Sr$_3$Cu$_2$Cd$_2$P$_4$ in P$\bar{3}$m1, trigonal | DFT (r2SCAN) | nearest neighbours (Cu–P) 2.44 Å | nearest neighbours (Cd–P) 2.58 Å | nearest neighbours (Sr–P) 3.08 Å
Ca2Cu2Sn3 in Cmcm | DFT (r2SCAN) | nearest neighbours (Cu–Cu) 2.63 Å | nearest neighbours (Cu–Sn) 2.63 Å | nearest neighbours (Ca–Cu) 3.06 Å | nearest neighbours (Ca–Sn) 3.20 Å
CuMgIn$_2$Te$_4$ in I$\bar{4}$2m, tetragonal | r2SCAN+rVV10 | nearest neighbours (Cu–Te) 2.59 Å | nearest neighbours (Mg–Te) 2.81 Å | nearest neighbours (In–Te) 2.88 Å
La2RuAu in P2/m | DFT (r2SCAN) | nearest neighbours (La–Ru) 2.81 Å | nearest neighbours (La–Au) 3.28 Å
Sc$_2$CrRu$_5$B$_2$ in P4/mbm, tetragonal | DFT (r2SCAN) | nearest neighbours (Ru–B) 2.20 Å | nearest neighbours (Cr–Ru) 2.54 Å | nearest neighbours (Sc–B) 2.65 Å
Zr$_3$I$_2$Br$_4$ in P3m1, trigonal | r2SCAN+rVV10 | nearest neighbours (Zr–Br) 2.76 Å | nearest neighbours (Zr–I) 2.90 Å
MgCu2-type HoAl$_2$ | DFT (r2SCAN) | nearest neighbours (Al–Al) 2.76 Å | nearest neighbours (Ho–Al) 3.23 Å
Y$_3$Mg$_3$PdCuZn in P$\bar{6}$, hexagonal | DFT (r2SCAN) | nearest neighbours (Mg–Cu) 2.70 Å | nearest neighbours (Mg–Zn) 2.91 Å | nearest neighbours (Mg–Pd) 2.95 Å | nearest neighbours (Y–Pd) 2.98 Å